Compound  Symmetry  System  Functional  Remark  Isotropic ²⁹Si hyperfine coupling a [MHz]  Axial ²⁹Si hyperfine coupling b (A∥ = a + 2b) [MHz]
alpha-quartz SiO2  P3221  V_Si-H_i complex, charge 0, spin 1/2, about C1 symmetry, nucleus: Si with 4 O at 1.61 to 1.62 Å, 3.11 Å from the atom with the most spin  DD-PBE0 on HSE06 geometries  the isotropic part lacks core polarization  0.11  -0.44
β-Si3N4  P63/m  Y on Si's site, charge -2, spin 1/2, about Cs symmetry, nucleus: Si with 4 N at 1.65 to 1.81 Å, 2.9 Å from the atom with the most spin, mean of 2 alike  PBEsol on HSE06 geometries  this charge is never the stable one; the isotropic part lacks core polarization  -12.0  -11.4